Task: estimate the LDA result for FeCoPtNi(110) (P4mm) (7.3 Å film) (remark: doubtful).
Answer: D(E) averaged from about 0.2 eV below to about 0.2 eV above EF 1.201 states/eV per atom and largest local spin magnetic moment μ_spin 2.839 μB

Task: estimate the LDA result for a 2D slab of TiSTe (P3m1) (1 layer).
Answer: D(E) averaged from about 0.2 eV below to about 0.2 eV above EF 0.459 states/eV per atom

Q: What does r2SCAN give for W₂Mo(010) (Cmmm) (9.5 Å film) (remark: doubtful)?
A: The D(E) averaged from about 0.2 eV below to about 0.2 eV above EF is 0.955 states/eV per atom.

Task: estimate the r2SCAN result for rock-salt titanium nitride(001) (18.9 Å film).
Answer: D(E) averaged from about 0.2 eV below to about 0.2 eV above EF 0.395 states/eV per atom

Task: estimate the PBE result for WMo(100) (Cmmm) (9.4 Å film).
Answer: D(E) averaged from about 0.2 eV below to about 0.2 eV above EF 0.976 states/eV per atom

Task: estimate the r2SCAN result for CoAuSi₂ (Pmn2₁).
Answer: D(E) averaged from about 0.2 eV below to about 0.2 eV above EF 0.322 states/eV per atom

Task: estimate the BLYP result for Ge3C (P3m1).
Answer: D(E) averaged from about 0.2 eV below to about 0.2 eV above EF 0.188 states/eV per atom and ⟨vF⟩ 4.450 10⁵ m/s

Task: estimate the PBEsol+SOC result for hexagonal close-packed zirconium(0001) (10.2 Å film).
Answer: D(E) averaged from about 0.2 eV below to about 0.2 eV above EF 1.558 states/eV per atom

Q: What does PBEsol give for a (10-10)-oriented slab of GaAl (about 8 Å thick ({211} on the underlying cubic axes), with Sn for the outermost Al)?
A: The D(E) averaged from about 0.2 eV below to about 0.2 eV above EF is 0.391 states/eV per atom.

Task: estimate the r2SCAN result for Ge4Si3C (P3m1).
Answer: D(E) averaged from about 0.2 eV below to about 0.2 eV above EF 0.078 states/eV per atom

Q: What does PBEsol give for TaNbCN (R3m)?
A: The D(E) averaged from about 0.2 eV below to about 0.2 eV above EF is 0.298 states/eV per atom and the ⟨vF⟩ is 7.869 10⁵ m/s.

Task: estimate the r2SCAN result for the (0001) surface of hcp La (P63/mmc) (14.9 Å film).
Answer: D(E) averaged from about 0.2 eV below to about 0.2 eV above EF 2.334 states/eV per atom